When the (010) orthorhombic cadmium stannate surface (10.0 Å film) is calculated with PBE, the ionization potential (IP) is 5.9 eV.